First-principles data

Calculations on a dhcp aluminum(0001) slab in P63/mmc (11.7 Å film) with PBE yield a specific surface energy of 0.84 J m-2. When Al (Fm-3m) is measured, the mean surface energy is 1.14 J/m² (at 23-32% of melting temperature, possibly oxidized surface, void annealing).